DFT results

When Mg4ZnS5 [R3m] (-0.75% uniaxial strain along [11-20]) is calculated with GW (G0W0@r²SCAN), the theoretical bandgap is 4.45 eV.

We ran QSGW on KYHfTiO6 [F-43m] and found that its theoretical bandgap is 4.86 eV.